Computed values

shorted FeCAP made of (001)-oriented Pca21 Hf0.5Zr0.5O2 and (111)-oriented, tantalum-terminated TaN electrodes, 8 cation planes thick, ordered alloy, rock-salt TaN strained to fit the film, abrupt single-domain model, polarization counted from cubic fluorite, with 1/2 F added for each outermost cation at its top interface, polarized toward the top interface, planes counted from the interface that the polarization points away from
functional: r2SCAN+rVV10
remark: not checked against measurements; an electrode reconstructed
average cation Bader charge in cation layer 7: 2.65 e
average cation Bader charge in cation layer 8: 2.27 e